Q: What does PET-MAD-S 1.6 (machine-learned potential) give for a neutral Rh vacancy (4-fold site) in Sr2Rh3AgSb4 [P-4m2] (30-atom simulation cell, with respect to the elemental phases)?
A: The ΔEf is 0.2 eV.

Q: What does r²SCAN give for a (1 1 0)-oriented ScRhCoIn surface [F-43m] (8.8 Å thick film)?
A: The work function is 4.2 eV.

Task: estimate the PET-MAD-S 1.6 (machine-learned potential) result for a (11-20)-oriented W2MoN3 surface [P-6m2] (4.3 Å thick film).
Answer: specific surface energy 2.3 J m⁻²

Q: What does r²SCAN give for the neutral Mo self-interstitial in Y2SiMoO8 [C2] (periodic cell with 24 atoms)?
A: The maximum change in position of a host atom is 0.383 angstrom.

Q: What does HSE give for a (1 0 0)-oriented ZrPd6Au2 surface [C2/m] (16.8 Å thick film)?
A: The density of states N(E) averaged over approximately EF ± 0.2 eV is 0.270 states/eV per atom.

Q: What does PET-OMat-S (machine-learned potential) give for Ba2CoNiGa4 [P-1]?
A: The compression modulus is 50 GPa.

Q: What does N12 give for a neutral Pd vacancy in Y2PdAg [P4/mmm] (32-atom cell, from the pure elements) (remark: doubtful: it includes the strain energy of another functional's geometry)?
A: The ΔEf is 2.3 eV.

Q: What does PBEsol0 give for RaSrHfSnO6 [F-43m]?
A: The calculated widest band gap in the vicinity of the Fermi level is 6.189 eV and the calculated energy gap between occupied and unoccupied states is 6.189 eV.

Task: estimate the EAM (force field) result for a (1 0 0)-oriented Fe2Ni surface [Pnma] (10.0 Å thick film).
Answer: specific surface energy 2.0 J m⁻²

Task: estimate the PET-MAD-S 1.6 (machine-learned potential) result for Cu2HfSe2S [P21/m].
Answer: arithmetic mean of the Voigt and Reuss shear moduli 26.39 GPa, Hill-averaged Young's modulus 67.18 GPa, frequency of the highest optical mode at Γ in the computed cell 372.0 1/cm, energy of mixing ΔE_mix (reference states: Cu2HfS3 and Cu2HfSe3, both in space group P21/m) -5.555 meV per atom, ν_VRH 0.273 and polycrystalline longitudinal elastic wave velocity vl 3.522 km s⁻¹

Q: What does GGA-PBEsol give for GdCr2Si2 [I4/mmm]?
A: The density of states N(E) averaged over approximately EF ± 0.2 eV is 0.936 states/eV per atom, the spin polarization around the Fermi energy is 39.41 % and the largest local magnetic moment (spin contribution) is 6.984 Bohr magnetons.

Q: What does GGA-PBEsol give for a neutral Co vacancy in CoPt2Ni2 [R3m] (35-atom simulation cell, with respect to the elemental phases)?
A: The ΔEf is 1.5 eV.

Task: estimate the rev-vdW-DF2 result for HfS2Cl2 [C2/m].
Answer: cell volume per atom 23 Å³/atom

Task: estimate the r²SCAN result for Y4Au6SiGe [Fmm2].
Answer: cell volume per atom 21 Å³/atom

Q: What does DFT-LDA give for a Se substitutional on P in Sc6P2Te3S [P-1] (1 out of 6)?
A: The density of states N(E) averaged over approximately EF ± 0.4 eV is 0.490 states/eV per atom.

Task: estimate the PBEsol+DMFT result for a Si substitutional on Al in Co2Cu2Al [R-3m] (1 out of 7).
Answer: highest long-lived on-site d-electron moment in the paramagnetic (PM) phase 0.363 Bohr magnetons and largest instantaneous d-shell magnetic moment 1.448 Bohr magnetons

Q: What does GGA-PBEsol give for Li4Sn2S5O [Cm]?
A: The mass density is 3.057 g/cm^3, the average nearest-neighbor distance is 2.254 angstrom, the lattice constant a is 6.612 angstrom, the unit cell dimension b is 11.96 angstrom, the c-axis lattice parameter is 6.069 angstrom and the conventional unit cell angle β is 91.75 deg.

Task: estimate the r²SCAN result for a (0 1 0)-oriented CoPS surface [P21/c] (8.0 Å thick film) (remark: doubtful: the gap is so narrow that the bands may be crossed or inverted).
Answer: calculated energy band gap 0.1 eV
When bulk CoPS (pyrite-type derivative, tetragonal) is measured, the band gap is 0.4 eV (298 K).

Q: What does optB88-vdW give for a Ta substitutional on Nb in NbRh2Pt [P4/mmm] (1 out of 8) (remark: doubtful: it includes the strain energy of another functional's geometry)?
A: The substitution energy E_sub is -0.3 eV.

Q: What does HSE give for Cd3Zn2SeTe4 [I-4m2]?
A: The calculated minimum vertical band gap is 1.576 eV.

Task: estimate the HISS result for a Si substitutional on Ge in ZrRh3Ge2 [P63/mmc] (1 out of 12).
Answer: density of states N(E) averaged over approximately EF ± 0.4 eV 0.214 states/eV per atom

Q: What does r²SCAN+D3(BJ) give for W2V2S5Te3 [Pm]?
A: The density of states N(E) averaged over approximately EF ± 0.4 eV is 0.506 states/eV per atom.

Task: estimate the GGA-PBEsol result for a slab model of the (11-20) surface of Zr2InN (approximately 10 Å thick, indexed in the ordered unit cell, with Bi on the outermost In sites).
Answer: average nearest-neighbor distance 2.417 angstrom, thickness t measured between outermost atomic centres 8.643 angstrom and distance from a substituent to the closest unsubstituted atom of the slab 3.212 angstrom

Q: What does r²SCAN give for a neutral Sc vacancy (3-fold site) in Sc6InS4 [P21/m] (periodic cell with 44 atoms)?
A: The average nearest-neighbor outward relaxation at the defect site is -0.007 angstrom and the maximum change in position of a host atom is 0.280 angstrom.